Calculated properties

* PtNiSi [F-43m, #216], under biaxial strain of +3% in the (110) plane: DFT-PBEsol mean atomic volume 13.9 Å3/atom
* HfZrNbN3 [I4mm, #107], under biaxial strain of +3% in the (001) plane: DFT-PBEsol mean atomic volume 11.8 Å3/atom